Compound & Space group & Case & Theory & Remark & Result \\
\hline
ordered Mg$_{0.4}$Cd$_{0.2}$Zn$_{0.4}$O & No. 44 & Mn$_{Zn}$ (site 1 of 2), 1 in 10 & DFT-r2SCAN & - & net spin moment of the cell 5 μB; largest spin moment on one atom 4.151 μB \\
Si$_2$CN$_4$ & No. 7 & Ni$_{Si}$, 1 in 8 & PBEsol+U+SOC & - & net spin moment of the cell 3.993 μB; largest spin moment on one atom 1.912 μB; largest orbital moment on one atom, in size 0.158 μB \\
Rb$_2$LiAsO$_4$ & No. 4 & Sr$_{Rb}$ (7-fold site), 1 in 8 & DFT-r2SCAN & - & net spin moment of the cell 1 μB; largest spin moment on one atom 0.249 μB \\
TiClI$_2$ & No. 40 & Hf$_{Ti}$, 1 in 8 & rMS-RPBEl & doubtful & net spin moment of the cell 5.999 μB \\
β′-molybdic oxide & - & Ir$_{Mo}$ (site 1 of 2), 1 in 8 & DFT-r2SCAN & - & net spin moment of the cell 3 μB \\
cubic magnesium peroxide & - & B$_{O}$, 1 in 32 & DFT-r2SCAN & - & net spin moment of the cell 1 μB; largest spin moment on one atom 0.141 μB \\
Ag2FeSnSe4 & Pmn21 & Sb substituting for Sn, 1 in 4 & LC-ωPBE & - & net spin moment of the cell 1 μB; largest spin moment on one atom 3.588 μB \\
Cs$_2$LiCoC$_6$N$_6$ & No. 225 & V$_{N}^{×}$, 32-atom cell & DFT-r2SCAN & - & net spin moment of the cell 1 μB; largest spin moment on one atom 0.525 μB \\
Cs$_3$CoCl$_5$ & No. 140 & Li$_{i}^{×}$, 36-atom cell & DFT-r2SCAN & - & net spin moment of the cell 11 μB; largest spin moment on one atom 2.512 μB \\
LiNbO2 & P63/mmc & W substituting for Li, 1 in 8 & optB86b-vdW & - & net spin moment of the cell 0.999 μB; largest spin moment on one atom 0.793 μB \\
BiTe2Br4 & P-1 & Sb substituting for Te (site 2 of 2), 1 in 8 & DFT (LDA) & - & net spin moment of the cell 1 μB; largest spin moment on one atom 0.224 μB \\
Cs2K2ZnSb2 & R-3m & neutral Sb vacancy, 28-atom cell & PBEsol+U & doubtful: the moment doesn't fit the electron count, so bands are partly filled on this k-mesh & net spin moment of the cell 0.750 μB; largest spin moment on one atom 0.009 μB \\
In2Ga2S3Te & Pm & Pb substituting for In (6-fold site), 1 in 8 & DFT-PBEsol & doubtful: it relaxed to a cell whose proportions differ from the given one's by over 8% & net spin moment of the cell 0.445 μB; largest spin moment on one atom 0.059 μB \\
manganese(II) dicyanamide & No. 136 & O$_{N}$ (next to 1 C), 1 in 24 & mBEEF & not the ground state; doubtful: the run may have ended in a false, metastable or unconverged electronic or spin state & net spin moment of the cell 19 μB \\
Al2B5N7 & C2 & Pb substituting for Al, 1 in 6 & WC & - & net spin moment of the cell 0.970 μB; largest spin moment on one atom 0.198 μB \\
In$_2$Ga$_5$PAs$_6$ & No. 160 & V$_{In}^{×}$ (site 2 of 2), 42-atom cell & r2SCANh & doubtful & net spin moment of the cell 1 μB \\
In$_7$N$_2$PAs$_4$ & No. 44 & V$_{In}^{×}$ (site 5 of 7), 28-atom cell & DFT (LDA) & doubtful & net spin moment of the cell 0.362 μB; largest spin moment on one atom 0.069 μB \\
iron trifluoride & No. 141 & Zn$_{Fe}$, 1 in 8 & DFT (LDA) & doubtful: the moment doesn't fit the electron count, so bands are partly filled on this k-mesh & net spin moment of the cell 5.222 μB; largest spin moment on one atom 4.189 μB \\
Mn$_2$Ga$_3$ & No. 83 & Sn$_{Ga}$ (next to 8 Ga and 4 Mn), 1 in 18 & HSE12 & doubtful & net spin moment of the cell 45.95 μB \\
VNCl$_4$ & No. 2 & C$_{N}$, 1 in 6 & r2SCAN+rVV10 & - & net spin moment of the cell 1 μB \\
Ga3AlP2Sb2 & C2 & neutral Ga-on-Sb antisite, 32-atom cell & MS0 & doubtful: the moment doesn't fit the electron count, so bands are partly filled on this k-mesh & net spin moment of the cell 1.222 μB; largest spin moment on one atom 0.181 μB \\
ordered PbS$_{0.5}$Se$_{0.25}$Te$_{0.25}$ & No. 99 & Sb$_{Te}$, 1 in 4 & DFT-PBEsol & doubtful & net spin moment of the cell 0.482 μB; largest spin moment on one atom 0.057 μB \\
ZrOTe & No. 129 & I$_{Te}$, 1 in 8 & DFT (LDA) & doubtful & net spin moment of the cell 0.000 μB; largest spin moment on one atom 0.000 μB \\
chalcopyrite AIS & - & Ir$_{In}$, 1 in 8 & DFT-r2SCAN & doubtful: the moment doesn't fit the electron count, so bands are partly filled on this k-mesh & net spin moment of the cell 0.820 μB; largest spin moment on one atom 0.375 μB \\
InAl$_5$AsSb$_5$ & No. 156 & Pb$_{Al}$ (site 1 of 5), 1 in 20 & r2SCAN+rVV10 & doubtful: the moment doesn't fit the electron count, so bands are partly filled on this k-mesh & net spin moment of the cell 0.555 μB; largest spin moment on one atom 0.056 μB \\
ordered Ga$_{0.75}$Al$_{0.25}$P$_{0.75}$Sb$_{0.25}$ & No. 156 & Zn$_{Al}$ (next to 3 P and 1 Sb), 1 in 6 & optPBE-vdW & doubtful & net spin moment of the cell 0.244 μB; largest spin moment on one atom 0.028 μB \\
Ga3BP4 & P-4m2 & Cd substituting for Ga (site 2 of 2), 1 in 12 & DFT-r2SCAN & doubtful & net spin moment of the cell 0.278 μB; largest spin moment on one atom 0.036 μB \\
Ga$_6$PAs$_2$Sb$_3$ & No. 156 & H$_{i}^{×}$, 36-atom cell & DFT-r2SCAN & doubtful & net spin moment of the cell 0.493 μB; largest spin moment on one atom 0.030 μB \\
In6P3AsSb2 & Pm & neutral As-on-In antisite (site 4 of 6), 24-atom cell & DFT-HSE06 & doubtful & net spin moment of the cell 0.250 μB; largest spin moment on one atom 0.039 μB \\
ordered Hg$_{0.375}$Zn$_{0.625}$S$_{0.75}$Se$_{0.25}$ & No. 156 & V$_{Hg}^{×}$ (site 1 of 3), 48-atom cell & DFT-r2SCAN & doubtful & net spin moment of the cell 0.255 μB; largest spin moment on one atom 0.026 μB \\
Te$_4$O$_9$ & No. 148 & Fe$_{Te}$ (6-fold site), 1 in 8 & rev-vdW-DF2 & doubtful: the moment doesn't fit the electron count, so bands are partly filled on this k-mesh & net spin moment of the cell 2.242 μB; largest spin moment on one atom 2.145 μB \\
rhombohedral RbLaTl₂Br₆ & No. 146 & Br-site Se (2-fold site), 8.33% Se-doped & SCAN+rVV10 & - & net spin moment of the cell 1.001 μB; largest spin moment on one atom 0.363 μB \\